Computed values

Crystal	Space group	Case	Theory	Result
L21 TiCu2Al	-	-	optB88-vdW	softest optical mode frequency at q = 0 (negative if unstable) 138.9 cm-1
TiRhAg2	No. 139	pressure: 4.5 GPa	HSE06 hybrid DFT	softest optical mode frequency at q = 0 (negative if unstable) -44.13 cm-1
NaSnH	P21/m	-	AM05	softest optical mode frequency at q = 0 (negative if unstable) 80.88 cm-1
B2CSe	No. 122	-	MACE-MPA-0 (machine-learned potential)	softest optical mode frequency at q = 0 (negative if unstable) 204.2 cm-1
NaLa2TlTe4	No. 10	-	B3LYP	softest optical mode frequency at q = 0 (negative if unstable) 36.18 cm-1
Ag2InGaSe2Te2	No. 5	under biaxial strain of +3% in the (001) plane, other dimensions fixed	r2SCAN meta-GGA	softest optical mode frequency at q = 0 (negative if unstable) 21.18 cm-1
RbHBrI	Pm	-	r2SCAN meta-GGA	softest optical mode frequency at q = 0 (negative if unstable) 33.78 cm-1; average high-frequency dielectric constant 2.507; static refractive index n(0) averaged over directions 1.583
SnCd2ZnO4	Imma	-	MACE-MPA-0 (machine-learned potential)	softest optical mode frequency at q = 0 (negative if unstable) -118.5 cm-1
NbNiSi	No. 139	-	MACE-MPA-0 (machine-learned potential)	softest optical mode frequency at q = 0 (negative if unstable) 123.0 cm-1
KScO2	No. 194	-	DFT (PBEsol)	softest optical mode frequency at q = 0 (negative if unstable) 75.90 cm-1; average high-frequency dielectric constant 3.929; static refractive index n(0) averaged over directions 1.982
silica	No. 164	-	vdW-DF-cx	softest optical mode frequency at q = 0 (negative if unstable) 545.1 cm-1
Ga2S2BrI	No. 25	-	HSE06+D3(BJ)	softest optical mode frequency at q = 0 (negative if unstable) 53.83 cm-1
TaNb5S6	No. 162	-	DFT (PBEsol)	softest optical mode frequency at q = 0 (negative if unstable) 113.2 cm-1
In2AlGaP2Sb2	No. 8	under biaxial strain of -0.8% in the (010) plane	r2SCAN meta-GGA	softest optical mode frequency at q = 0 (negative if unstable) 43.15 cm-1
niobium nitride	No. 221	in the unit cell of NbO	optB88-vdW	softest optical mode frequency at q = 0 (negative if unstable) 172.0 cm-1
blue gold (AuIn2)	-	+1.5% strain along the [110] axis, no transverse cell relaxation	HSE06 hybrid DFT	softest optical mode frequency at q = 0 (negative if unstable) 107.8 cm-1